DFT results

aqueous conversion of [Hf(C3H6NO2)(OH)3(H2O)] (distorted octahedral, singlet, ligand bound by 1 amine N and 1 carboxyl O) to [Hf(C3H7NO2)(OH)4] (trigonal bipyramidal, singlet, ligand bound by 1 carboxyl O, protonated at amine N), balanced by liquid water; ligand, in any protonation state: β-alaninate | PBE0-D3(BJ)/SMD//B3LYP-D4 with no outer waters (remark: not checked against measurements) | standard Gibbs energy change at 25 °C: 16.2 kJ/mol